Calculated properties

When F loss from adsorbed MoNF5 to give MoNF4* and F* on β-Mo2N(001) with Mo/N termination is calculated with optB88-vdW//rev-vdW-DF2 (remark: this method puts whole depositions too far uphill), the surface reaction energy ΔE, each adsorbate in its own cell is -1.39 eV.